{"formula": "cubic Ga1 Ir2 Mn1", "sg": "Fm-3m, cubic", "xc": "PBEsol+SOC", "net moment [μB/atom]": 1.00}
{"formula": "tetragonal Bi1 Br1 Sr4 Te2", "sg": "I4/mmm, tetragonal", "xc": "r²SCAN+D4", "remark": "doubtful", "mean electron mass [m_e]": 0.37}
{"formula": "triclinic Sb2 Se5 Sn1", "sg": "P1, triclinic", "xc": "GLLB-SC", "remark": "doubtful", "hole mass (harmonic mean over directions) [m_e]": 1.199}
{"formula": "tetragonal Hf1 Pd2 Zr3", "sg": "P4mm, tetragonal", "case": "2 GPa", "xc": "r²SCAN", "lowest optical phonon at the zone centre (negative if imaginary) [cm⁻¹]": 69.62}